| formula | case | functional | remark | nuclear quadrupole coupling constant C_Q of ¹⁷O [MHz] | electric field gradient asymmetry parameter |
|---|---|---|---|---|---|
| amorphous InGaZnO4 (cooled at 3 K/ps) | O atom (bonded to 2 In and 1 Ga; 3.68 Å from the defect) at interstitial H (charge -1; as a hydroxyl; nearest metals Ga at 2.4 Å, In at 2.7 Å, Ga at 2.7 Å, In at 2.9 Å and Ga at 3.2 Å) | r2SCAN | such values missed their lab check; a learned potential made the glass; it may ionize in a larger cell; metals trap two of the electrons, and in HSE06 such forms are almost never as stable as charge +1 | 4.71 | 0.83 |